- CaB4O7 (space group Pmn21): r2SCAN ΔEf -2.80 eV per atom; vs experimental value: CaB4O7 (amorphous): formation enthalpy = -786.2 kcal/mol, or -2.841 eV/atom (298 K, glass)
- CuAl0.75Ga0.25Se2 (space group #122), disordered solid solution: r2SCAN ΔEf -0.71 eV per atom